Calculated properties

Within HSE06, CaLaN3Nb2O3 (space group No. 6) is found to have a calculated VBM–CBM gap of 2.75 eV.
Within r2SCAN+rVV10, AsSScSe2 (space group No. 176) is found to have an average volume per atom of 26.1 Å³/atom.
Within r2SCAN, C2LiSi (space group No. 118) is found to have an E_form of 0.41 eV/atom.
Within HSE06, Ag2Ga2SeTe3 (space group No. 5) is found to have a calculated VBM–CBM gap of 1.26 eV.
Within r2SCAN+rVV10, HgS4SiSr (space group No. 34) is found to have a lowest zone-center optical phonon frequency of 25 cm^-1, a maximum zone-center phonon frequency with LO-TO splitting of 574 cm^-1 and an average polar-mode frequency ⟨ω⟩ of 46 cm^-1.
Within r2SCAN, Sc4Zr5 intermetallic (space group No. 187) is found to have an average volume per atom of 23.3 Å³/atom.
Within r2SCAN+rVV10, K2PrS4Sb (space group No. 5) is found to have an E_form of -1.48 eV/atom.
cristobalite-type boron arsenate (temperature: 300) was studied in r2SCAN, where its lattice thermal conductivity along the c axis at room temperature (BTE, r2SCAN) equals 37.25 W/m-K.
SrHoNiH5 (space group Pbcm) was studied in r2SCAN (remark: 4f levels left out), where its calculated minimum direct band gap equals 0.77 eV.
Within r2SCAN, an upper bound, strontium titanium tin oxide (SrTi2SnO6) (space group No. 107) is found to have a polar well depth of 46.0 meV atom⁻¹ and a ferroelectric switching barrier of 46.0 meV atom⁻¹.
ordered Ga0.2Al0.8As (space group No. 160) was studied in HSE06, where its calculated minimum direct band gap equals 2.07 eV.
Within r2SCAN, DyAlWO6 (space group Pna21) is found to have a volumetric mass density of 7.90 g/cm^3 and an energy relative to the most stable decomposition products of -17 meV atom⁻¹.
Within HSE06, calcium hafnium oxide (CaHf2O5) (space group No. 19) (no spin) is found to have an average volume per atom of 11.3 Å³/atom.
Within r2SCAN, Ti3SiN2 (space group P63/mmc) (spin-orbit: if heavy) is found to have an electrical resistivity of a square nanowire 8 nm wide at room temperature (r2SCAN, with any SOC correction) of 65.4 μΩ·cm.
Within r2SCAN+rVV10, ordered NiSb0.5As0.5 (space group No. 187) is found to have a net magnetic moment μ of 0.00 μB per atom.
Within r2SCAN, HgZn2Sb3 (space group P21/c) is found to have an average volume per atom of 27.5 Å³/atom.
Within HSE06, Be2N3P (space group No. 62) is found to have a phonon thermal conductivity along a at room temperature from the BTE with HSE06 force constants of 109.75 W/m-K, a phononic thermal conductivity κph parallel to the crystallographic b axis at room temperature from the BTE at the HSE06 level of 81.39 W/m-K, a HSE06 lattice thermal conductivity κ_lat in the c direction at room temperature from the phonon Boltzmann equation of 106.53 W/m-K, a phonon mean free path at 50% cumulative lattice thermal conductivity at room temperature (BTE, HSE06) of 141.0 nm, a HSE06-BTE average κ_lat at room temperature with no isotope scattering of 99.51 W/m-K and a fractional four-phonon scattering rate Γ4/Γ_tot of heat-carrying phonons at room temperature from the HSE06 Boltzmann transport equation (BTE) of 2.3 %.
cobalt iridium selenide (CoIr2Se4) (space group No. 227) (temperature: 300) was studied in Boltzmann equation in r2SCAN (remark: without scattering by spins), where its average lattice thermal conductivity at room temperature (r2SCAN) equals 15.9 W/m-K, its 300 K lattice thermal conductivity (LTC) in the lowest-κ direction from r2SCAN Boltzmann transport calculations equals 15.87 W/m-K and its ratio of κL in the most conductive direction to that in the least conductive at room temperature (Boltzmann transport, r²SCAN) equals 1.00.
Within r2SCAN+rVV10, cesium silver niobium selenide (Cs2AgNbSe4) (space group No. 70) is found to have a net magnetic moment μ of 0.00 μB per atom.
Within r2SCAN, copper gallium germanide (Cu4Ga3Ge) (space group No. 146) is found to have a bulk modulus B of 110 GPa.
zinc cobalt manganese nitride (Zn2CoMn9N12) (space group No. 164) was studied in r2SCAN, where its highest magnetic moment on any atom equals 3.26 Bohr magnetons, its magnetic polarization J equals 0.58 T, its Fermi-level spin polarization magnitude equals 16 % and its ferromagnetic stabilization energy relative to the lowest competing magnetic order equals -89 meV per magnetic atom.
Within r2SCAN, Hf2Ti4Os5Hg intermetallic (space group No. 123) is found to have a phonon-limited resistivity at room temperature along the most conductive direction (r2SCAN) of 24.46 μΩ·cm, a maximum-to-minimum directional resistivity ratio from the r²SCAN functional of 4.37, a phonon-limited resistivity at 77 K from the Ziman formula (r2SCAN) of 6.20 μΩ·cm, a temperature coefficient of resistivity (TCR) due to electron-phonon scattering at room temperature, calculated with r2SCAN of 0.352 % per K, a Drude relaxation time at room temperature (r2SCAN) of 12.5 fs and a r2SCAN plasma frequency of 3.45 eV.
Within HSE06, BN (space group Amm2) is found to have a net magnetic moment μ of 0.00 μB per atom.
magnesium bismuthide (space group No. 122) (temperature: 900, bands: hse06, carriers: holes, doping: 19) was studied in AMSET without the carriers' screening of phonons (r2SCAN's bands fitted to HSE06's, with spin-orbit coupling), where its p-type carrier mobility at 900 K computed with AMSET equals 29 cm²/Vs, its second-best-axis μp at 900 K computed with AMSET equals 28 cm²/Vs, its fraction of hole scattering due to polar phonons in the pure crystal at 900 K equals 91 %, its polar optical phonon scattering rate of holes in the pure crystal at 900 K equals 117.0 per ps, its μp from AMSET at 900 K and 10¹⁹ holes/cm³ equals 26 cm²/Vs and its hole conductivity σp from AMSET (10¹⁹ holes/cm³, 900 K) equals 45 S/cm.
Within r2SCAN, ZrNiAl-type HfPRu is found to have a r2SCAN square-wire resistivity ρ (w = 8 nm, T = 300 K) of 90.3 μΩ·cm.
ordered LiBr0.5Cl0.5 (space group No. 160) (temperature: 300) was studied in Boltzmann equation in PET-MAD, on a structure that the potential relaxed and DFT didn't, where its average phonon broadening relative to mode frequency at room temperature from the BTE with a machine-learning force field equals 3.36 %.
CsGeHgKTe4 (space group No. 15) was studied in r2SCAN+rVV10, harmonic, where its lowest zone-center optical phonon frequency from r2SCAN (imaginary modes shown as negative) equals 17 cm^-1, its highest optical phonon frequency at the Gamma point calculated with r2SCAN without LO/TO splitting equals 245 cm^-1, its minimum r2SCAN phonon frequency at cell-doubling zone-boundary points (negative if imaginary) equals -7 cm^-1 and its r²SCAN maximum phonon frequency ω_max equals 247 cm^-1.
Within r2SCAN, the (11-20) face of titanium selenide (Ti3Se4) (space group No. 176) is found to have an E_vac − EF of 4.59 eV.
Hf2N3Nb3O9Ti (space group No. 4) was studied in HSE06, where its static k value equals 23.0.
LiAgTe (space group F-43m) was studied in r2SCAN+rVV10, where its volumetric mass density equals 5.70 g/cm^3, its energy relative to the most stable decomposition products equals 25 meV atom⁻¹ and its cohesive energy Ec equals 3.04 eV/atom.
Within r2SCAN, B5PS (space group No. 186) is found to have a calculated VBM–CBM gap of 1.82 eV.
Within HSE06, Ag2NOF7 (space group P1) is found to have a calculated VBM–CBM gap of 2.81 eV.